Computed values

crystal	space group	case	functional	electron affinity [eV]
Cs-Rb-Tl-Bi compound CsRbTlBi	Imm2	(010) slab, 9.4 Å film	HSE06	2.14